We ran r2SCAN+rVV10 on LiH2SI in Pmma and found that its formation energy per atom is -0.64 eV per atom. We ran DFT (r2SCAN) on TaNb2Au in Cmmm and found that its free-carrier plasma frequency is 5.31 eV, its square root of the mean-square Fermi velocity is 5.29 ×10⁵ m/s, its ρλ is 10.2 ×10⁻¹⁶ Ω m², its minimum plasma frequency is 4.56 eV, its largest principal plasma frequency is 5.87 eV and its electrical resistivity times electron mean free path (ρ·λ) for transport along the best axis is 7.80 ×10⁻¹⁶ Ω m². We ran DFT (r2SCAN) on trigonal TaMn8Ru3 intermetallic in No. 156 and found that its formation energy per atom is 0.01 eV per atom. We ran DFT (r2SCAN) on orthorhombic Nd3Ag4Sn4 intermetallic in No. 71 and found that its mean atoms-in-molecules (AIM) charge on Nd is 1.49 e, its mean atoms-in-molecules (AIM) charge on Ag is -0.47 e and its mean atoms-in-molecules (AIM) charge on Sn is -0.64 e. When triclinic Ag3O8P2 in No. 1 is calculated with DFT (r2SCAN), the pressure coefficient of the band gap dE_g/dP is 15.2 meV/GPa, the calculated volumetric deformation potential of the energy gap is -0.72 eV, the calculated hydrostatic deformation potential of the lowest direct gap (dE/d ln V) is -0.69 eV, the volume scaling exponent of the magnetic moment is -0.28 and the B is 47.6 GPa. When La4AlSn3 in Pmm2 is calculated with DFT (r2SCAN), the bulk modulus B_0 is 57 GPa. We ran hybrid DFT (HSE06) on cubic Ra2LuAmO6 (radium lutetium americium oxide) in No. 225 and found that its calculated E_gap is 3.06 eV. We ran DFT (r2SCAN) on monoclinic BaNiGe (barium nickel germanide) in No. 12 and found that its per-atom electron population of the occupied Ba(5p) states is 6.0, its centroid of the occupied Ba 5p PDOS (E_F = 0) is -14.00 eV, its per-atom electron population of the occupied Ni(3d) states is 8.9, its centroid of the occupied Ni 3d PDOS (E_F = 0) is -1.93 eV, its per-atom electron population of the occupied Ge(4s) states is 1.6 and its centroid of the occupied Ge 4s PDOS (E_F = 0) is -8.58 eV. We ran r2SCAN+rVV10 on monoclinic Cs2CrPu2S6 (cesium chromium plutonium sulfide) in No. 12 and found that its formation energy per atom is -1.64 eV per atom. When Mn in I4/mmm is calculated with DFT (r2SCAN), the volume-specific absorption cross-section σ_abs/V of a small sphere in H₂O (400–700 nm) is 18 μm²/μm³ and the volume-specific absorption cross-section σ_abs/V of a small sphere in H₂O (700–1350 nm) is 14 μm²/μm³. When orthorhombic AgNiF3 (silver nickel fluoride) in No. 62 is calculated with r2SCAN+U, the total magnetic moment per atom is 0.00 μB/atom. When triclinic Ca2O6SbSr in No. 1 is calculated with hybrid DFT (HSE06), the calculated smallest valence-to-conduction band separation at the same k-point is 1.98 eV and the bandgap calculated with spin–orbit coupling (SOC) is 1.97 eV.